Calculated properties

NiTc3P4 (space group Pm, monoclinic)
functional: r2SCAN
σ_abs/V for a small spherical nanoparticle in water at λ = 400–700 nm: 10 μm²/μm³
σ_abs/V for a small spherical nanoparticle in water at λ = 700–1350 nm: 3.2 μm²/μm³

Pd2IrSc3 (space group P4/mmm, tetragonal)
functional: r2SCAN
σ_abs/V for a small spherical nanoparticle in water at λ = 400–700 nm: 26 μm²/μm³
σ_abs/V for a small spherical nanoparticle in water at λ = 700–1350 nm: 6.6 μm²/μm³

EuOBr (space group P4/nmm)
functional: r2SCAN+rVV10
σ_abs/V for a small spherical nanoparticle in water at λ = 400–700 nm: 3.3 μm²/μm³
σ_abs/V for a small spherical nanoparticle in water at λ = 700–1350 nm: 3.9 μm²/μm³

Sc2BaS3 (space group P-3m1, trigonal)
functional: r2SCAN
σ_abs/V for a small spherical nanoparticle in water at λ = 400–700 nm: 25 μm²/μm³
σ_abs/V for a small spherical nanoparticle in water at λ = 700–1350 nm: 25 μm²/μm³

NbTi2Sc3N6 (space group C2/m, monoclinic)
functional: r2SCAN
σ_abs/V for a small spherical nanoparticle in water at λ = 400–700 nm: 36 μm²/μm³
σ_abs/V for a small spherical nanoparticle in water at λ = 700–1350 nm: 6.0 μm²/μm³

Mg7Y2 (space group Cmcm, orthorhombic)
functional: r2SCAN
σ_abs/V for a small spherical nanoparticle in water at λ = 400–700 nm: 19 μm²/μm³
σ_abs/V for a small spherical nanoparticle in water at λ = 700–1350 nm: 3.8 μm²/μm³

Al7Ag5 (space group Pmm2, orthorhombic)
functional: r2SCAN
σ_abs/V for a small spherical nanoparticle in water at λ = 400–700 nm: 8.0 μm²/μm³
σ_abs/V for a small spherical nanoparticle in water at λ = 700–1350 nm: 1.7 μm²/μm³

BaAg2Au (space group R-3m)
functional: r2SCAN
σ_abs/V for a small spherical nanoparticle in water at λ = 400–700 nm: 36 μm²/μm³
σ_abs/V for a small spherical nanoparticle in water at λ = 700–1350 nm: 6.5 μm²/μm³

AgPtCa (space group Imma, orthorhombic)
functional: r2SCAN
σ_abs/V for a small spherical nanoparticle in water at λ = 400–700 nm: 21 μm²/μm³
σ_abs/V for a small spherical nanoparticle in water at λ = 700–1350 nm: 5.4 μm²/μm³

Zn2ZrSi (space group P4/mmm, tetragonal)
functional: r2SCAN
σ_abs/V for a small spherical nanoparticle in water at λ = 400–700 nm: 11 μm²/μm³
σ_abs/V for a small spherical nanoparticle in water at λ = 700–1350 nm: 7.5 μm²/μm³

GaRu2Sc (space group P4/mmm, tetragonal)
functional: r2SCAN
σ_abs/V for a small spherical nanoparticle in water at λ = 400–700 nm: 15 μm²/μm³
σ_abs/V for a small spherical nanoparticle in water at λ = 700–1350 nm: 7.7 μm²/μm³

MoHS (space group P2_1/m, monoclinic)
functional: r2SCAN+rVV10
σ_abs/V for a small spherical nanoparticle in water at λ = 400–700 nm: 8.3 μm²/μm³
σ_abs/V for a small spherical nanoparticle in water at λ = 700–1350 nm: 6.3 μm²/μm³